We ran DD-r2SCAN on Au incorporated on the Si sublattice (Au_Si) in alpha-quartz SiO2 (#154) (global-minimum configuration found for each charge state) (remark: not checked against measurements) and found that its acceptor ionization energy (0/1-) is 3.59 eV.